First-principles data

| crystal | case | functional | remark | core-level Sb 3d5/2 binding energy (from the vacuum level of the adsorbate-free surface, calibrated to one measured line) [eV] |
|---|---|---|---|---|
| α-cristobalite SiO₂(101) surface with 4.9 single silanol groups per nm² | Sb atom (in C2H6NSb; bonded to N, and to O of the surface) of the adsorbed product of the step O-Sb(NMe2)2* + H → O-Sb(NMe2)* + HNMe2 (earlier: Sb(NMe2)3 binds at O-H and loses NMe2 as HNMe2), adsorbate coverage of 0.61 per nm² | r²SCAN ΔSCF on r²SCAN+rVV10 geometries | its lab check passed, but had no case like this; its calibration, in a metal, may not carry over; the product may have lower forms; less sure, as electrons probably drifted into a level that the hole pulls down; about the mean of a spin-split line | 535.06 |